Computed values

| Formula | Space group | Functional | Remark | Result |
|---|---|---|---|---|
| 4H-BaRuO3 | P63/mmc | DFT-r2SCAN | - | worst-axis ρ$_{0λ}$ 92.9 ×10⁻¹⁶ Ω m² |
| Ca$_2$Pd$_2$Cu | Immm | DFT-r2SCAN | metallic, and in good metals electrons carry most of the heat | κ$_e$ (Wiedemann–Franz, 300 K) 93 W/m-K; Pugh ratio (K/G) 2.49; longitudinal sound velocity 4.41 km s⁻¹; v$_t$ 2.26 km s⁻¹; average sound velocity 2.53 km s⁻¹; Debye temperature T$_D$ 275 K; minimum lattice thermal conductivity 0.66 W/m-K |